Within one-shot HSE06 on r²SCAN+rVV10 orbitals and geometries, a free-standing (101) film of 3 cation layers cut from tetragonal (P42/nmc) Hf0.5Zr0.5O2 (indexed on a 3.6 × 3.6 × 5.2 Å cell, Hf and Zr in alternate planes, with 4 H2O taken up on each face per 45 Å² cell) (remark: not checked against measurements) is found to have a bulk energy of the parent phase with respect to monoclinic P21/c bulk of 125.9 meV per cation.
a free-standing (101) film of 8 cation layers cut from polar orthorhombic (Pca21) ZrO2 (polar axis c, 1×2 cell, with 3 × (OH⁻ added on the positive face and H⁺ added on the negative face) per 74 Å² cell) was studied in r²SCAN+rVV10 (remark: not checked against measurements), where its bulk energy of the parent phase with respect to monoclinic P21/c bulk equals 34.8 meV per cation.